Simulation summary

Pt2Pd2Co3Ni (space group C2/m) / PET-OMat-S (machine-learned potential) / Debye temperature derived from elastic moduli 362.8 K